DFT results

With r2SCAN-D4//ωB97X-D3(BJ), we obtain for gaseous Ir(OH)2⁺ (singlet, cation of: dihydroxoiridium) an electronic energy of the triplet relative to the singlet of 0.28 eV and an electronic energy of the quintet relative to the singlet of 0.52 eV. With ωB97M-V//ωB97X-D3(BJ), we obtain for gaseous Mo(NH2)4 (name: tetraamidomolybdenum) an electronic energy of the triplet relative to the singlet of 0.33 eV.